Ti6FeZn (I4/mmm, #139) / DFT (r2SCAN) / iron electric field gradient (V_zz): -1.13 ×10²¹ V/m² / electric field gradient asymmetry η at the iron nucleus: 0.00 / zinc electric field gradient (V_zz): -1.25 ×10²¹ V/m² / electric field gradient asymmetry η at the zinc nucleus: 0.00 / abs(C_Q) for Zn: 3.69 MHz / highest Zn NQR frequency: 1.11 MHz